DFT results

Task: estimate the DFT-r2SCAN result for tetragonal hafnium tungsten telluride HfWTe (space group P4/nmm).
Answer: volume 25 Å³/atom

Q: What does DFT-r2SCAN give for orthorhombic BeGeO₃ (space group Aem2)?
A: The volume is 11 Å³/atom.